Simulation summary

crystal; symmetry; theory; remark; formation energy from the elements [eV/atom]
Ge1 Sn2 Te3; P3̄m1; AM05; -; -0.23
Ca1 Ge1 Mg1 Se3; P6̄; DFT (LDA); doubtful: it includes the strain energy of another functional's geometry; -0.89
C1 Ge1 O4; Cc; DFT-PBE; -; -1.18
TaNbBi2; Imm2; PET-MAD-S 1.6+D3(BJ) (machine-learned potential); -; 0.32
Al1 Ga1 Pd8 Y2; Cmmm; DFT-r2SCAN; doubtful: it includes the strain energy of another functional's geometry; -0.83
Fe4 Ni3; C2/m; PET-OMat-S (machine-learned potential); -; 0.09
Cs1 O12 Rb1 W4; F4̄3m; DFT (LDA); doubtful: it includes the strain energy of another functional's geometry; -2.50
Cd1 Ni1 Sn8; C222; DFT (LDA); doubtful: it includes the strain energy of another functional's geometry; -0.04